Relaxed structures from a DFT study of atomic Br adsorbed on Al-terminated Al3Ta(110) precovered with 9.3 C per nm²

They can include metastable forms and reference structures, such as a clean host or a free molecule. Learned potentials proposed many of the starting structures, and made any amorphous part.

A slab (Al66BrC13Ta18), relaxed in rev-vdW-DF2 with the first 48 atoms held:
98
Lattice="10.8783 0 0 -2.7196 12.8247 0 0 0 25" pbc="T T F"
Al 1.36 2.138 6
Al 4.079 2.138 6
Al 6.799 2.138 6
Al 9.518 2.138 6
Al -1.36 6.412 6
Al 1.36 6.412 6
Al 4.079 6.412 6
Al 6.799 6.412 6
Al -1.36 10.687 6
Al 1.36 10.687 6
Al 4.079 10.687 6
Al 6.799 10.687 6
Al 0 0 7.36
Ta 2.72 0 7.36
Al 5.439 0 7.36
Ta 8.159 0 7.36
Ta 0 4.275 7.36
Al 2.72 4.275 7.36
Ta 5.439 4.275 7.36
Al 8.159 4.275 7.36
Al 0 8.55 7.36
Ta 2.72 8.55 7.36
Al 5.439 8.55 7.36
Ta 8.159 8.55 7.36
Al 1.36 2.138 8.72
Al 4.079 2.138 8.72
Al 6.799 2.138 8.72
Al 9.518 2.138 8.72
Al -1.36 6.412 8.72
Al 1.36 6.412 8.72
Al 4.079 6.412 8.72
Al 6.799 6.412 8.72
Al -1.36 10.687 8.72
Al 1.36 10.687 8.72
Al 4.079 10.687 8.72
Al 6.799 10.687 8.72
Ta 0 0 10.079
Al 2.72 0 10.079
Ta 5.439 0 10.079
Al 8.159 0 10.079
Al 0 4.275 10.079
Ta 2.72 4.275 10.079
Al 5.439 4.275 10.079
Ta 8.159 4.275 10.079
Ta 0 8.55 10.079
Al 2.72 8.55 10.079
Ta 5.439 8.55 10.079
Al 8.159 8.55 10.079
Al 1.23 2.154 11.245
Al 9.473 2.061 11.302
Al 4.05 2.194 11.266
Al 6.713 2.159 11.272
Al 4.026 10.675 11.333
Al 1.473 6.347 11.425
Al 6.87 6.408 11.363
Al -1.366 10.664 11.435
Al -1.277 6.349 11.512
Al 6.777 10.704 11.473
Al 4.197 6.422 11.55
Al 1.367 10.793 11.638
Ta 2.569 0.447 12.719
Al 8.125 3.726 12.834
Ta -0.092 3.988 12.807
Ta 2.719 8.449 12.828
Ta 8.238 8.422 12.779
Ta 7.899 0.302 12.915
Ta 5.447 4.119 12.884
Al 0.013 0.039 12.973
Al 0.025 8.686 13.023
C 5.124 10.955 13.012
Al 2.579 3.607 13.079
Al 5.243 0.751 13.238
Al 5.571 9.018 13.165
C 1.159 2.104 13.365
C 6.702 2.223 13.384
C -1.063 6.95 13.632
C 4.382 7.528 13.819
C 1.715 10.132 13.751
Al 6.194 6.652 13.859
Al 0.877 6.349 13.995
Al 3.445 11.142 14.076
C 6.999 4.937 14.236
C 9.42 0.331 14.303
C 7.231 9.552 14.297
Al -1.857 10.329 14.32
C -1.162 12.091 14.329
C 3.97 4.155 14.358
C 9.498 3.663 14.542
Al 8.851 5.538 14.55
Al 3.355 6.041 14.643
Al 0.75 11.621 14.649
C 3.883 0.767 14.732
Al 6.295 11.241 14.683
Al 10.426 1.976 14.854
Al 7.272 3.16 15.187
Al 1.929 1.024 15.298
Al 4.703 2.528 15.306
Br 4.481 10.931 16.366

A slab (Al66BrC13Ta18), relaxed in rev-vdW-DF2 with the first 48 atoms held:
98
Lattice="10.8783 0 0 -2.7196 12.8247 0 0 0 25" pbc="T T F"
Al 1.36 2.138 6
Al 4.079 2.138 6
Al 6.799 2.138 6
Al 9.518 2.138 6
Al -1.36 6.412 6
Al 1.36 6.412 6
Al 4.079 6.412 6
Al 6.799 6.412 6
Al -1.36 10.687 6
Al 1.36 10.687 6
Al 4.079 10.687 6
Al 6.799 10.687 6
Al 0 0 7.36
Ta 2.72 0 7.36
Al 5.439 0 7.36
Ta 8.159 0 7.36
Ta 0 4.275 7.36
Al 2.72 4.275 7.36
Ta 5.439 4.275 7.36
Al 8.159 4.275 7.36
Al 0 8.55 7.36
Ta 2.72 8.55 7.36
Al 5.439 8.55 7.36
Ta 8.159 8.55 7.36
Al 1.36 2.138 8.72
Al 4.079 2.138 8.72
Al 6.799 2.138 8.72
Al 9.518 2.138 8.72
Al -1.36 6.412 8.72
Al 1.36 6.412 8.72
Al 4.079 6.412 8.72
Al 6.799 6.412 8.72
Al -1.36 10.687 8.72
Al 1.36 10.687 8.72
Al 4.079 10.687 8.72
Al 6.799 10.687 8.72
Ta 0 0 10.079
Al 2.72 0 10.079
Ta 5.439 0 10.079
Al 8.159 0 10.079
Al 0 4.275 10.079
Ta 2.72 4.275 10.079
Al 5.439 4.275 10.079
Ta 8.159 4.275 10.079
Ta 0 8.55 10.079
Al 2.72 8.55 10.079
Ta 5.439 8.55 10.079
Al 8.159 8.55 10.079
Al 9.471 2.126 11.234
Al 1.378 2.084 11.287
Al 6.666 2.184 11.278
Al 4.021 2.11 11.362
Al 4.165 6.387 11.399
Al -1.25 10.646 11.392
Al -1.304 6.325 11.454
Al 6.828 6.434 11.528
Al 1.384 10.694 11.452
Al 6.949 10.735 11.503
Al 4.182 10.882 11.524
Al 1.382 6.324 11.564
Ta 2.583 0.065 12.698
Ta -0.005 3.897 12.703
Ta 5.378 4.13 12.767
Ta 8.402 8.429 12.778
Al -0.05 0.422 12.899
Ta 2.91 8.639 12.883
Ta 7.946 0.559 12.963
Al 8.11 3.815 12.963
Al 5.702 8.847 13.016
Al 2.674 3.929 13.104
Al 0.151 8.661 13.128
C 1.295 2.136 13.42
C 6.793 2.245 13.403
C 1.605 7.201 13.428
C 4.393 11.53 13.515
C 1.458 10.126 13.601
C 7.185 10.088 13.584
Al 2.503 11.769 13.74
Al 4.872 1.687 13.882
C -1.3 7.361 14.016
Al -1.907 10.909 13.981
Al 5.491 6.325 14.172
C 4.378 7.971 14.167
C 3.897 5.015 14.324
C 6.944 4.981 14.294
Al 0.264 6.059 14.254
C 9.463 0.512 14.369
C 3.793 0.159 14.544
C 9.96 4.248 14.507
Al 6.128 11.424 14.507
Al 8.611 5.779 14.674
Al 2.981 6.671 14.738
Al -0.346 2.191 14.967
Al 0.352 11.111 15.028
Al 2.354 1.639 15.164
Al 6.606 3.269 15.267
Al 4.053 3.551 15.612
Br 1.413 6.337 16.587

A slab (Al66BrC13Ta18), relaxed in rev-vdW-DF2 with the first 48 atoms held:
98
Lattice="10.8783 0 0 -2.7196 12.8247 0 0 0 25" pbc="T T F"
Al 1.36 2.138 6
Al 4.079 2.138 6
Al 6.799 2.138 6
Al 9.518 2.138 6
Al -1.36 6.412 6
Al 1.36 6.412 6
Al 4.079 6.412 6
Al 6.799 6.412 6
Al -1.36 10.687 6
Al 1.36 10.687 6
Al 4.079 10.687 6
Al 6.799 10.687 6
Al 0 0 7.36
Ta 2.72 0 7.36
Al 5.439 0 7.36
Ta 8.159 0 7.36
Ta 0 4.275 7.36
Al 2.72 4.275 7.36
Ta 5.439 4.275 7.36
Al 8.159 4.275 7.36
Al 0 8.55 7.36
Ta 2.72 8.55 7.36
Al 5.439 8.55 7.36
Ta 8.159 8.55 7.36
Al 1.36 2.138 8.72
Al 4.079 2.138 8.72
Al 6.799 2.138 8.72
Al 9.518 2.138 8.72
Al -1.36 6.412 8.72
Al 1.36 6.412 8.72
Al 4.079 6.412 8.72
Al 6.799 6.412 8.72
Al -1.36 10.687 8.72
Al 1.36 10.687 8.72
Al 4.079 10.687 8.72
Al 6.799 10.687 8.72
Ta 0 0 10.079
Al 2.72 0 10.079
Ta 5.439 0 10.079
Al 8.159 0 10.079
Al 0 4.275 10.079
Ta 2.72 4.275 10.079
Al 5.439 4.275 10.079
Ta 8.159 4.275 10.079
Ta 0 8.55 10.079
Al 2.72 8.55 10.079
Ta 5.439 8.55 10.079
Al 8.159 8.55 10.079
Al 1.204 2.173 11.243
Al 4.075 2.21 11.235
Al 6.723 2.141 11.288
Al 9.463 2.076 11.309
Al 4.075 10.676 11.35
Al 1.46 6.371 11.399
Al 6.857 6.384 11.356
Al -1.295 6.332 11.472
Al 6.8 10.669 11.482
Al 4.199 6.413 11.589
Al -1.359 10.69 11.578
Al 1.428 10.706 11.591
Ta 2.607 0.489 12.749
Al 8.081 3.732 12.818
Ta -0.143 4.053 12.797
Ta 2.732 8.438 12.841
Ta 8.22 8.352 12.795
Al -0.003 0.074 12.865
Ta 7.965 0.292 12.949
Al 2.544 3.871 12.875
Ta 5.386 4.057 12.883
Al 0.018 8.525 13.015
C 5.211 10.933 13.024
Al 5.3 0.571 13.069
Al 5.57 8.962 13.13
C 1.218 2.127 13.326
C 6.661 2.145 13.432
C -1.123 11.713 13.415
C -0.979 6.718 13.572
C 1.808 10.172 13.672
C 4.384 7.44 13.826
Al 6.219 6.586 13.864
Al 0.989 6.286 14.035
Al 3.53 11.113 14.114
C 9.544 0.305 14.336
C 6.961 4.844 14.268
C 7.341 9.516 14.258
C 3.856 3.873 14.419
Al -1.658 10.178 14.515
C 3.852 0.69 14.565
C 9.481 3.582 14.571
Al 8.83 5.47 14.59
Al 6.418 11.21 14.671
Al 0.618 11.499 14.667
Al -0.292 1.966 14.835
Al 3.451 5.906 14.763
Al 2.413 2.195 15.058
Al 5.096 2.281 15.127
Al 7.505 3.091 15.202
Br 4.585 10.885 16.366

A slab (Al66BrC13Ta18), relaxed in rev-vdW-DF2 with the first 48 atoms held:
98
Lattice="10.8783 0 0 -2.7196 12.8247 0 0 0 25" pbc="T T F"
Al 1.36 2.138 6
Al 4.079 2.138 6
Al 6.799 2.138 6
Al 9.518 2.138 6
Al -1.36 6.412 6
Al 1.36 6.412 6
Al 4.079 6.412 6
Al 6.799 6.412 6
Al -1.36 10.687 6
Al 1.36 10.687 6
Al 4.079 10.687 6
Al 6.799 10.687 6
Al 0 0 7.36
Ta 2.72 0 7.36
Al 5.439 0 7.36
Ta 8.159 0 7.36
Ta 0 4.275 7.36
Al 2.72 4.275 7.36
Ta 5.439 4.275 7.36
Al 8.159 4.275 7.36
Al 0 8.55 7.36
Ta 2.72 8.55 7.36
Al 5.439 8.55 7.36
Ta 8.159 8.55 7.36
Al 1.36 2.138 8.72
Al 4.079 2.138 8.72
Al 6.799 2.138 8.72
Al 9.518 2.138 8.72
Al -1.36 6.412 8.72
Al 1.36 6.412 8.72
Al 4.079 6.412 8.72
Al 6.799 6.412 8.72
Al -1.36 10.687 8.72
Al 1.36 10.687 8.72
Al 4.079 10.687 8.72
Al 6.799 10.687 8.72
Ta 0 0 10.079
Al 2.72 0 10.079
Ta 5.439 0 10.079
Al 8.159 0 10.079
Al 0 4.275 10.079
Ta 2.72 4.275 10.079
Al 5.439 4.275 10.079
Ta 8.159 4.275 10.079
Ta 0 8.55 10.079
Al 2.72 8.55 10.079
Ta 5.439 8.55 10.079
Al 8.159 8.55 10.079
Al 1.238 2.08 11.197
Al 9.41 2.063 11.31
Al 4.043 2.18 11.255
Al 6.713 2.22 11.31
Al 4.189 6.407 11.409
Al 6.843 6.399 11.361
Al 4.176 10.726 11.41
Al 6.908 10.685 11.419
Al -1.287 6.328 11.533
Al -1.308 10.678 11.502
Al 1.412 6.333 11.601
Al 1.392 10.737 11.582
Ta -0.05 3.889 12.616
Ta 2.527 0.399 12.724
Ta 8.275 8.407 12.727
Ta 7.778 0.285 12.904
Ta 5.382 4.2 12.881
Al 10.783 0.16 12.977
Al 2.567 3.561 12.96
Ta 2.936 8.521 12.994
Al 8.15 3.825 13.066
Al 0.159 8.619 13.147
Al 5.154 1 13.336
C 1.134 2.09 13.312
C 6.716 2.299 13.421
Al 5.725 9.157 13.368
C 4.89 10.937 13.517
C 1.629 7.084 13.671
C 1.53 10.165 13.704
C -1.429 7.168 13.79
Al 6.199 6.704 13.876
Al 3.075 11.387 13.943
Al 0.127 5.971 14.086
C 4.474 7.714 14.085
C 9.273 0.664 14.23
C 3.814 4.243 14.314
C 6.917 4.931 14.338
C -1.388 12.069 14.26
Al 3.317 6.161 14.367
Al 8.42 10.431 14.385
C 9.91 4.214 14.472
C 3.713 0.704 14.712
Al 0.465 11.533 14.704
Al 10.367 2.261 14.843
Al 6.147 11.653 15.025
Al 8.588 5.667 15.083
Al 1.721 1.012 15.25
Al 6.612 3.189 15.277
Al 4.115 2.57 15.45
Br 8.599 6.386 17.272

A slab (Al66BrC13Ta18), relaxed in rev-vdW-DF2 with the first 48 atoms held:
98
Lattice="10.8783 0 0 -2.7196 12.8247 0 0 0 25" pbc="T T F"
Al 1.36 2.138 6
Al 4.079 2.138 6
Al 6.799 2.138 6
Al 9.518 2.138 6
Al -1.36 6.412 6
Al 1.36 6.412 6
Al 4.079 6.412 6
Al 6.799 6.412 6
Al -1.36 10.687 6
Al 1.36 10.687 6
Al 4.079 10.687 6
Al 6.799 10.687 6
Al 0 0 7.36
Ta 2.72 0 7.36
Al 5.439 0 7.36
Ta 8.159 0 7.36
Ta 0 4.275 7.36
Al 2.72 4.275 7.36
Ta 5.439 4.275 7.36
Al 8.159 4.275 7.36
Al 0 8.55 7.36
Ta 2.72 8.55 7.36
Al 5.439 8.55 7.36
Ta 8.159 8.55 7.36
Al 1.36 2.138 8.72
Al 4.079 2.138 8.72
Al 6.799 2.138 8.72
Al 9.518 2.138 8.72
Al -1.36 6.412 8.72
Al 1.36 6.412 8.72
Al 4.079 6.412 8.72
Al 6.799 6.412 8.72
Al -1.36 10.687 8.72
Al 1.36 10.687 8.72
Al 4.079 10.687 8.72
Al 6.799 10.687 8.72
Ta 0 0 10.079
Al 2.72 0 10.079
Ta 5.439 0 10.079
Al 8.159 0 10.079
Al 0 4.275 10.079
Ta 2.72 4.275 10.079
Al 5.439 4.275 10.079
Ta 8.159 4.275 10.079
Ta 0 8.55 10.079
Al 2.72 8.55 10.079
Ta 5.439 8.55 10.079
Al 8.159 8.55 10.079
Al 9.469 2.126 11.24
Al 1.376 2.087 11.29
Al 6.67 2.174 11.289
Al 4.021 2.112 11.363
Al 4.154 6.385 11.39
Al -1.272 10.649 11.396
Al 1.375 10.691 11.446
Al -1.317 6.348 11.476
Al 6.822 6.437 11.49
Al 6.937 10.722 11.503
Al 4.175 10.856 11.469
Al 1.362 6.309 11.568
Ta 2.584 0.046 12.701
Ta -0.013 3.92 12.688
Ta 5.364 4.125 12.76
Ta 8.31 8.486 12.814
Al -0.04 0.464 12.909
Ta 7.961 0.502 12.928
Ta 2.811 8.582 12.856
Al 8.112 3.824 12.961
Al 2.659 3.936 13.096
Al 0.087 8.674 13.148
C 1.296 2.172 13.427
C 6.837 2.221 13.412
Al 5.438 9.395 13.424
C 1.543 7.176 13.454
C 1.468 10.123 13.571
C 4.515 11.37 13.573
C 7.247 10.142 13.696
Al 2.586 11.738 13.719
Al 4.914 1.676 13.87
C -1.365 7.381 14.019
Al -1.841 10.977 14.012
Al 5.446 6.372 14.073
C 6.905 5.012 14.24
C 4.324 7.99 14.159
C 3.874 5.024 14.312
Al 0.192 6.064 14.281
C 9.456 0.619 14.359
C 3.858 0.144 14.515
C 9.926 4.268 14.495
Al 8.557 5.792 14.681
Al 6.257 11.561 14.675
Al 2.95 6.668 14.761
Al -0.333 2.259 14.976
Al 0.429 11.114 15.041
Al 2.378 1.635 15.146
Al 6.625 3.288 15.248
Al 4.075 3.554 15.584
Br 1.37 6.328 16.597

A slab (Al66C13Ta18), relaxed in rev-vdW-DF2 with the first 48 atoms held:
97
Lattice="10.8783 0 0 -2.7196 12.8247 0 0 0 25" pbc="T T F"
Al 1.36 2.138 6
Al 4.079 2.138 6
Al 6.799 2.138 6
Al 9.518 2.138 6
Al -1.36 6.412 6
Al 1.36 6.412 6
Al 4.079 6.412 6
Al 6.799 6.412 6
Al -1.36 10.687 6
Al 1.36 10.687 6
Al 4.079 10.687 6
Al 6.799 10.687 6
Al 0 0 7.36
Ta 2.72 0 7.36
Al 5.439 0 7.36
Ta 8.159 0 7.36
Ta 0 4.275 7.36
Al 2.72 4.275 7.36
Ta 5.439 4.275 7.36
Al 8.159 4.275 7.36
Al 0 8.55 7.36
Ta 2.72 8.55 7.36
Al 5.439 8.55 7.36
Ta 8.159 8.55 7.36
Al 1.36 2.138 8.72
Al 4.079 2.138 8.72
Al 6.799 2.138 8.72
Al 9.518 2.138 8.72
Al -1.36 6.412 8.72
Al 1.36 6.412 8.72
Al 4.079 6.412 8.72
Al 6.799 6.412 8.72
Al -1.36 10.687 8.72
Al 1.36 10.687 8.72
Al 4.079 10.687 8.72
Al 6.799 10.687 8.72
Ta 0 0 10.079
Al 2.72 0 10.079
Ta 5.439 0 10.079
Al 8.159 0 10.079
Al 0 4.275 10.079
Ta 2.72 4.275 10.079
Al 5.439 4.275 10.079
Ta 8.159 4.275 10.079
Ta 0 8.55 10.079
Al 2.72 8.55 10.079
Ta 5.439 8.55 10.079
Al 8.159 8.55 10.079
Al 1.242 2.149 11.249
Al 9.493 2.061 11.302
Al 4.064 2.188 11.271
Al 6.724 2.151 11.275
Al 3.987 10.7 11.345
Al 1.467 6.342 11.422
Al 6.869 6.409 11.36
Al -1.366 10.667 11.435
Al -1.281 6.35 11.515
Al 6.783 10.715 11.469
Al 4.2 6.43 11.553
Al 1.363 10.805 11.661
Ta 2.594 0.437 12.72
Al 8.137 3.721 12.828
Ta -0.084 3.982 12.811
Ta 8.224 8.426 12.787
Ta 2.711 8.461 12.829
Ta 7.972 0.291 12.902
Ta 5.468 4.125 12.882
C 5.201 10.983 12.896
Al 0.04 0.009 13.013
Al 0.011 8.66 13.023
Al 2.587 3.594 13.085
Al 5.305 0.672 13.231
Al 5.556 9.043 13.159
C 1.169 2.087 13.374
C 6.717 2.217 13.375
C -1.064 6.934 13.633
C 1.807 10.156 13.747
C 4.387 7.513 13.789
Al 6.215 6.667 13.861
Al 0.879 6.343 14.003
C 7.005 4.935 14.225
C 9.438 0.302 14.338
C 7.23 9.595 14.262
Al -1.847 10.334 14.332
Al 3.634 11.031 14.319
C -1.112 12.078 14.346
C 3.984 4.149 14.351
C 9.499 3.649 14.551
Al 8.857 5.526 14.556
Al 3.365 6.032 14.632
C 3.921 0.769 14.698
Al 0.822 11.622 14.654
Al 6.154 11.209 14.787
Al 10.432 1.959 14.856
Al 7.305 3.147 15.178
Al 1.97 1.02 15.294
Al 4.752 2.515 15.265
